We ran G₀W₀@r²SCAN + r²SCAN relaxation energies on the point defect S_N in CN4Si2 [Aea2] (substitutional site 8b, coordination number 1 with C ligands, mean bond length at the site 1.21 Å) (remark: the host's gap may be too narrow; not converged with the cell's size; not checked against measurements) and found that its transition level above valence band (0/-1) is 3.71 eV.
We ran r²SCAN with HSE06 band edges on interstitial Ta in alpha-Al2O3 [R-3c] (remark: a lower state may be missing; the guest may have taken a host atom's site; spin-orbit coupling matters here, and is left out; less sure for a partly filled d or f shell; an unsure finite-size correction; the host's gap may be too narrow) and found that its transition level above valence band (+5/+4) is 3.19 eV.
When the point defect Ca_As in As2Se3 [C2/m] (4i site, CN = 6 (Se), mean d = 2.68 Å) is calculated with DD-RSH-CAM + a hydrogenic model with r²SCAN's band mass (remark: this method missed its lab check), the transition level above valence band (0/-1) is 0.00 eV and the transition level below conduction band (0/-1) is 0.94 eV.
We ran HSE06 + a hydrogenic model with r²SCAN's band mass on the point defect I_S in galena (PbS) (remark: spin-orbit coupling matters here, and is left out; this method missed its lab check) and found that its transition level above valence band (+1/0) is 0.80 eV and its transition level below conduction band (+1/0) is 0.00 eV.
We ran hybrid DFT (HSE06) on the point defect Fe_Y in rhombohedral FOY [R-3m] (remark: less sure for a partly filled d or f shell; a charge may not be stable; the host's gap may be too narrow; this method missed its lab check) and found that its transition level above valence band (+1/0) is 0.73 eV and its transition level below conduction band (+1/0) is 5.91 eV.
When Pd on Mg's site in MgAl2O4 spinel [Fd-3m] is calculated with r²SCAN with HSE06 band edges (remark: less sure for a partly filled d or f shell; the host's gap may be too narrow), the transition level above valence band (+1/0) is 2.64 eV, the transition level below conduction band (+1/0) is 4.54 eV, the transition level above valence band (0/-1) is 4.39 eV, the transition level below conduction band (0/-1) is 2.79 eV, the transition level above valence band (-1/-2) is 6.03 eV and the transition level below conduction band (-1/-2) is 1.15 eV.
We ran hybrid DFT (HSE06) on an Al_Si-Sn_Si pair in alpha-quartz O2Si (total spin moment of 0 μB in the -1 charge state and 1 μB in the -2 charge state) (remark: the same atoms are lower as another defect; the pair isn't bound at some charges) and found that its transition level above valence band (-1/-2) is 7.31 eV and its transition level below conduction band (-1/-2) is 0.51 eV.
When the point defect Gd_Hf in tetragonal HfO2 is calculated with r²SCAN with HSE06 band edges (remark: the host's gap may be too narrow; the carriers probably lie mostly on the host's atoms; set by a bond between the host's own atoms, which hardly bind the guest; this method missed its lab check; 4f levels left out), the transition level above valence band (+1/-1) is 1.33 eV and the transition level below conduction band (+1/-1) is 5.03 eV.
We ran HSE06 + a hydrogenic model with r²SCAN's band mass on Br on Te's site in rhombohedral Sb2Te3 [R-3m] (on the 3a site with 6 Sb neighbours at a mean 3.17 Å) (remark: an unsure finite-size correction; spin-orbit coupling matters here, and is left out; this method missed its lab check) and found that its transition level above valence band (+1/0) is 0.47 eV and its transition level below conduction band (+1/0) is 0.00 eV.
We ran DD-RSH-CAM on the point defect Ba_Al in Al3InP4 [P-43m] (ordered phase of the alloy) (remark: a charge may not be stable; this method missed its lab check) and found that its transition level above valence band (+2/+1) is 0.42 eV, its transition level below conduction band (+2/+1) is 2.13 eV, its transition level above valence band (+1/0) is 0.43 eV and its transition level below conduction band (+1/0) is 2.12 eV.
We ran hybrid DFT (HSE06) on interstitial C in Bi3SbTe6 [R-3m] (an ordered alloy) (remark: a lower state may be missing; spin-orbit coupling matters here, and is left out; this method missed its lab check) and found that its transition level above valence band (+1/-2) is 0.25 eV and its transition level below conduction band (+1/-2) is 0.47 eV.
We ran rev-vdW-DF2 on Ru on W's site beside an adatom of H in free-standing monolayer 2H-WS2 (remark: such values missed their lab check) and found that its transition level above valence band (+1/0) is 0.79 eV, its transition level below conduction band (+1/0) is 1.08 eV, its transition level relative to the vacuum level (+1/0) is -5.14 eV, its transition level above valence band (0/-1) is 1.60 eV, its transition level below conduction band (0/-1) is 0.26 eV and its transition level relative to the vacuum level (0/-1) is -4.33 eV.
When S on Si's site next to interstitial F in diamond cubic Si [Fd-3m] (net spin 0 μB at charge +1 and 1 μB at charge 0) is calculated with DFT (r2SCAN) (remark: it has rearranged away from the named sites; depends on the cell's size; this method missed its lab check), the transition level above valence band (+1/0) is 0.73 eV and the transition level below conduction band (+1/0) is 0.04 eV.
We ran DD-RSH-CAM on Au on Ti's site in tetragonal PbTiO3 [P4mm] (remark: spin-orbit coupling matters here, and is left out; less sure for a partly filled d or f shell; a charge may not be stable) and found that its transition level above valence band (+1/0) is 0.10 eV and its transition level below conduction band (+1/0) is 3.76 eV.
We ran hybrid DFT (HSE06) on an Al_Mg-B_Mg pair in MgO (charge-state-specific ground-state geometry) (remark: not checked against measurements) and found that its transition level above valence band (+2/+1) is 5.43 eV, its pressure coefficient of the transition level's height above the valence band (+2/+1) is -13 meV/GPa and its pressure coefficient of the transition level's depth below the conduction band (+2/+1) is 78 meV/GPa.
When a N_C-Sn_C pair in cubic diamond (C) (charge-state-specific ground-state geometry) is calculated with DFT (r2SCAN), the transition level above valence band (0/-1) is 3.28 eV, the pressure coefficient of the transition level's height above the valence band (0/-1) is 4 meV/GPa and the pressure coefficient of the transition level's depth below the conduction band (0/-1) is 2 meV/GPa.
When the point defect Ba_Hf in 1T-HfS2 [P-3m1] is calculated with hybrid DFT (HSE06), the transition level above valence band (+2/0) is 0.71 eV and the transition level below conduction band (+2/0) is 1.16 eV.
We ran hybrid DFT (HSE06) on a Ge_Zr-La_Zr pair in monoclinic O2Zr [P21/c] (charge-state-specific ground-state geometry) (remark: the pair may not be bound; its two charges lie on unlike sites or axes; not checked against measurements) and found that its transition level above valence band (-1/-3) is 4.19 eV, its pressure coefficient of the transition level's height above the valence band (-1/-3) is 54 meV/GPa and its pressure coefficient of the transition level's depth below the conduction band (-1/-3) is -57 meV/GPa.
We ran DD-r²SCAN on a C_Si-Hf_Si pair in β-N4Si3 (total spin moment of 1 μB in the -1 charge state and 0 μB in the -2 charge state) (remark: it has rearranged away from the named sites) and found that its transition level above valence band (-1/-2) is 4.51 eV and its transition level below conduction band (-1/-2) is 2.44 eV.
We ran HSE06 on r²SCAN geometries on an added Fe atom in a-Si3N4 (ground-state site in each structural model, averaged over models) (remark: not checked against measurements; a learned potential made the glass; the guest binds to a flaw of the glass in some cells; this method may prefer other sites; charge or spin leaves the guest in some cells; an electronic state is unsure) and found that its transition level above valence band (0/-1) is 2.94 eV.
We ran r²SCAN+rVV10 on a freestanding 2H-phase WSe2 monolayer with one W atom replaced by Ti under 2% in-plane biaxial tension (remark: such values missed their lab check) and found that its transition level above valence band (+1/0) is -0.15 eV, its transition level below conduction band (+1/0) is 1.61 eV, its transition level relative to the vacuum level (+1/0) is -5.59 eV, its transition level above valence band (0/-1) is 0.63 eV, its transition level below conduction band (0/-1) is 0.82 eV and its transition level relative to the vacuum level (0/-1) is -4.80 eV.
When the point defect Ag_Ga in AsGa (total spin moment of 2 μB in the 0 charge state and 1 μB in the -1 charge state) is calculated with HISS (remark: this method missed its lab check), the transition level above valence band (0/-1) is 0.38 eV and the transition level below conduction band (0/-1) is 1.34 eV. Experiment gives AsGa (F-43m) a defect level above the valence band of 0.238 eV (for Ag, acceptor, substitutional on Ga site, luminescence).
We ran hybrid DFT (HSE06) on the point defect Ti_i in zircon (O4SiZr) (remark: a lower state may be missing; less sure for a partly filled d or f shell; the carriers may be the host's own; a charge may not be stable; the host's gap may be too narrow; this method missed its lab check) and found that its transition level above valence band (0/-1) is 5.87 eV and its transition level below conduction band (0/-1) is 0.59 eV.
When the point defect Ag_i in α-AlF3 is calculated with G₀W₀@r²SCAN + r²SCAN relaxation energies (remark: a lower state may be missing; the guest may have taken a host atom's site; less sure for a partly filled d or f shell; the host's gap may be too narrow; not converged with the cell's size; not checked against measurements), the transition level above valence band (+1/-1) is 10.96 eV.